Computed values

Q: What does r2SCAN+U give for Pu2Br4F (R-3m, No. 166)?
A: The resistivity × MFP, worst axis is 141 ×10⁻¹⁶ Ω m² and the current spin polarization is 100 %.